Within r2SCAN meta-GGA, PdBe4Zn (space group F-43m) is found to have a magnetic moment of 0.00 μ_B/atom.
rhombohedral RbZn(NO2)3 (space group R3) was studied in r2SCAN meta-GGA, where its magnetic moment equals 0.00 μ_B/atom.